[DFT-r2SCAN] orthorhombic Hf2N2TiZr (space group Amm2), (010) facet, 7.5 Å slab: density of states within about 0.2 eV of the Fermi energy = 0.736 states/eV per atom